DFT results

When gamma-TiCu (space group P4/nmm) (+1.5% shear strain between [110] and [001]) is calculated with HSE12s, the calculated VBM–CBM gap is 0.00 eV.

We ran HSEsol on trigonal In$_8$N$_3$As$_4$Sb (space group No. 156) and found that its calculated VBM–CBM gap is 0.00 eV.